DFT results

- BiPtSe (space group P213), (100) surface, slab: large: RPBE RPBE ΔE_ads(*O) 1.977 eV, ΔE_ads(OOH) at the RPBE level 3.96 eV, O adsorption energy minus OOH adsorption energy (RPBE) -1.98 eV
- magnesiochromite (Cr2MgO4): r2SCAN+U+rVV10 ΔEf -2.6 eV per atom [lab value: formation enthalpy = -426.3 kcal/mol (298 K)]